First-principles data

| compound | space group | case | method | remark | result |
|---|---|---|---|---|---|
| amorphous In-Ga-Zn oxide (In:Ga:Zn = 4:2:3) | - | hydroxyl's H at interstitial H (charge -1; with two electrons trapped on metals) | r2SCAN meta-GGA | such values missed their lab check, which had only other elements; a learned potential made the glass; most sites may ionize in a larger cell; some sites include a lasting rearrangement of the glass; most sites are probably less stable than at charge +1 | mean magnitude of the ²H quadrupolar coupling constant C_Q over 23 sites 0.229 MHz; minimum magnitude of the ²H quadrupolar coupling constant C_Q over 23 sites 0.117 MHz; largest absolute ²H quadrupole coupling constant C_Q among 23 sites 0.290 MHz; spread (1 s.d.) in the absolute value of the nuclear quadrupole coupling constant C_Q of ²H among 23 sites 0.049 MHz; mean abs(C_Q) for ²H over the 3 sites whose O is coordinated to 1 Ga + 1 Zn 0.187 MHz; size of the quadrupole coupling C_Q of ²H (mean over the 4 sites where its O is bonded to 2 In) 0.229 MHz |
| transfer of NO from adsorbed Ni(NO) to the Ni(111) surface, leaving a Ni adatom | - | - | rev-vdW-DF2 | this method missed its lab check; a ligand is bound by another atom than usual | ETS − EIS, with the adsorbed reactant as initial state 0.19 eV |
| Ti2Ag | I4/mmm | r2SCAN structure | r²SCAN + spin-orbit coupling | - | G/A (ballistic) across (001) 0.593 ×10¹⁵ S/m²; G/A (ballistic) across (100) 0.431 ×10¹⁵ S/m²; G/A (ballistic) across (110) 0.451 ×10¹⁵ S/m²; G/A (ballistic) across (101) 0.444 ×10¹⁵ S/m²; G/A (ballistic) across (111) 0.465 ×10¹⁵ S/m² |
| oxidation of the SiGe model compound Si(GeH3)3–H at the Si–H bond with HO2⁻ in aqueous solution | - | stepwise oxidative pathway, 1 M etchant, 3 added explicit waters | PBE0-D3(BJ)/SMD//B3LYP-D4 | this method missed its lab check | effective activation Gibbs energy at 25 °C (maximum rise above the lowest preceding minimum, reactants included) 79.2 kJ/mol; log10 of the per-bond transition state theory rate in s⁻¹ at 25 °C in 1 M etchant -1.1 |
| a free-standing (110) film of 6 cation layers cut from tetragonal (P42/nmc) Hf0.5Zr0.5O2 | - | indexed on a 3.6 × 3.6 × 5.2 Å cell, Hf and Zr in alternate planes, with 1 NH3 taken up on each face per 26 Å² cell | r²SCAN on r²SCAN+rVV10 geometries | not checked against measurements; it may have no barrier to the lower form; sensitive to the arrangement of H; only metastable | vacuum-level difference ΔE_vac between the two sides (absolute value) 0.00 eV |
| As2Se3 | C2/m, No. 12 | interstitial silicon atom (Si_i) | r²SCAN+rVV10 with HSE06 band edges | a charge may not be stable; a lower state may be missing; this method missed its lab check | (+4/+2) transition level above the valence band 0.04 eV; (+4/+2) transition level below the conduction band 1.02 eV |
| the gas-phase dissociative ionization e⁻ + InH3(AsH3) → InH3 + AsH3⁺ + 2 e⁻ | - | - | B2GP-PLYP-D3(BJ)//ωB97X-D3(BJ) | not checked against measurements | 0 K thermochemical threshold energy 10.03 eV |
| gaseous Ru(O)H⁺ | - | triplet, cation of: hydridooxoruthenium | B2GP-PLYP-D3(BJ)//ωB97X-D3(BJ) | the singlet is spin-contaminated, so the true gap may differ much; a ground state's spin is unsure | singlet–triplet splitting ΔEST (singlet minus triplet, no ZPE) 0.10 eV |
| gaseous MoClI3 | - | - | ωB97M-V//ωB97X-D3(BJ) | - | lowest-energy spin multiplicity 3 |
| wurtzite-structure GaN with 8.33% of its cation sites occupied by Y | - | zero stress, one Ga44Y4N48 SQS supercell, coherent switching path through the planar layered-hexagonal structure | r2SCAN meta-GGA | the same calculation in r2SCAN+rVV10 missed its lab check; real films switch at far lower fields | intrinsic coercive field for forward switching, from the steepest slope of the energy path 35.3 MV/cm; intrinsic coercive field from the maximum slope of the switching path, backward 35.1 MV/cm |
| H2S adsorbed on a free monolayer of MoSe2 | - | coverage 0.66 per nm², intact | rev-vdW-DF2//r²SCAN+rVV10 | not checked against measurements | Ead (negative values indicate attraction to the surface) -0.16 eV |
| polar orthorhombic (Pca21) ZrO2 with In on 6.25% of the cation sites and compensating vacancies on 1.56% of the O sites | - | stress-free, one quasi-random Zr30In2O63 cell, single domain, axis 1 the long one and 3 along the polarization as counted from fluorite | r2SCAN meta-GGA | not checked against measurements | piezoelectric charge constant d33 -1.3 pm/V; piezoelectric charge constant d31 -3.6 pm/V; piezoelectric charge constant d32 -2.5 pm/V; piezoelectric charge constant d15 -2.7 pm/V; piezoelectric charge constant d24 8.8 pm/V; d33,f piezo coefficient of a clamped thin film (c-axis direction) -3.17 pm/V |
| single Ru adatom on the W(110) surface whose outermost layer is one-quarter Pd | - | - | transition-state theory on RPBE with r²SCAN+rVV10's prefactor | not checked against measurements; the added element's arrangement is assumed | hopping rate per path in the easiest direction at 25 °C 2.9e-13 s⁻¹; hopping rate per path in the easiest direction at 100 °C 3e-08 s⁻¹; hopping rate per path in the easiest direction at 250 °C 0.015 s⁻¹; hopping rate per path in the easiest direction at 400 °C 21 s⁻¹ |
| O(2×2)/Ru(0001) surface with hcp-site O at 1/4 ML coverage | - | S atom (bonded to H and C, and to Ru of the surface; donating an H bond to O) of intact adsorbed MeSH, coverage = 0.99/nm2 | RPBE ΔSCF on r²SCAN+rVV10 geometries | its lab check passed, but had no case like this | binding energy Eb of the sulfur 2p3/2 level with respect to the Fermi energy after calibration to one experimental line 163.45 eV |
| scission of the Si-N bond of Si(NHSiH3)(OH)2-NHSiH3 (a Si3N4 model cluster) by OH⁻ in aqueous solution | - | microsolvated by 3 extra waters, 1 mol/L etchant, associative route | r²SCAN-D4/SMD//B3LYP-D4 | this method missed its lab check; the change with temperature is unreliable; ωB97M-V's Si-N barriers are far below those from measured etch rates | log10 of the per-bond transition state theory rate in s⁻¹ at 80 °C in 1 M etchant 2.9 |
| gaseous TaF4(OtBu) | - | name: (tert-butoxo)tetrafluorotantalum | PBE0-D3(BJ)//ωB97X-D3(BJ) | not checked against measurements | vertical ionisation energy (VIE) 11.34 eV; adiabatic ionization energy (rearranged cation) 9.52 eV; adiabatic EA 0.60 eV; E(neutral) − E(anion) at the anion's equilibrium geometry 1.87 eV |